DFT results

Ta2Nb3Ru5 in #10 by DFT-r2SCAN => density of electronic states g(E) within roughly 0.4 eV on either side of the Fermi level 0.559 states/eV per atom
D022 VAl3 in I4/mmm, Mn substituting for Al (site 1 of 2), 3.7% Mn by DFT-PBEsol => density of electronic states g(E) within roughly 0.4 eV on either side of the Fermi level 0.395 states/eV per atom, spin polarization near the Fermi level 4.53 %, M_tot per cell 4.059 μB, maximum atom-resolved spin moment 3.019 μB
Nb3Si2 in P4/mbm, Mn substituting for Nb (6-fold site), 1 in 18 by DFT-r2SCAN => density of electronic states g(E) within roughly 0.4 eV on either side of the Fermi level 0.500 states/eV per atom, spin polarization near the Fermi level -0.45 %, M_tot per cell 4.237 μB, maximum atom-resolved spin moment 3.515 μB
Hf3Pt4Si4 in #12, substitutional Ni on the Si site (next to 3 Hf and 6 Pt), 1 out of 12 by DFT-r2SCAN => density of electronic states g(E) within roughly 0.4 eV on either side of the Fermi level 0.374 states/eV per atom
Ba4ScNb3O12 in #229 by DFT-PBEsol => density of electronic states g(E) within roughly 0.4 eV on either side of the Fermi level 0.237 states/eV per atom
ZrPd2P2 in #164 by HISS => density of electronic states g(E) within roughly 0.4 eV on either side of the Fermi level 0.472 states/eV per atom
VTiCN in R3m, neutral N vacancy (next to 3 Ti and 3 V), 32-atom cell by DFT-HSE06 => density of electronic states g(E) within roughly 0.4 eV on either side of the Fermi level 0.338 states/eV per atom
HfZr2NbZn8 in #8, neutral Zn vacancy (site 3 of 4), 36-atom supercell by DFT-r2SCAN => density of electronic states g(E) within roughly 0.4 eV on either side of the Fermi level 0.892 states/eV per atom